Computed values

formula	symmetry	case	theory	mean distance to the closest neighbouring atom [Å]	slab thickness between the outermost nuclei [Å]	minimum distance between any two atoms [Å]
layered hexagonal AlN	P63/mmc	(0001) surface, 6.3 Å film	DFT (PBE)	1.914	4.260	1.912